Calculated properties

formula; theory; remark; log10(k_1/s⁻¹), forward step, T = 200 °C; log10(k_1/s⁻¹), forward step, T = 300 °C; log10(k_1/s⁻¹), forward step, T = 400 °C; log10 of the backward rate constant in site⁻¹ s⁻¹ at 300 °C and unit coverages
reaction TiCpCl2* → TiCl2* + (Cp)* on Si/Ti-terminated C54-TiSi2(131) (axes a < b < c); harmonic transition-state theory on optB88-vdW//rev-vdW-DF2; "the same calculation in rev-vdW-DF2 missed its lab check on barriers; the barrier may be too low, as DFT didn't follow the whole path; a much lower path may exist; DFT didn't follow the whole path"; 0.4; 2.7; 4.3; 0.5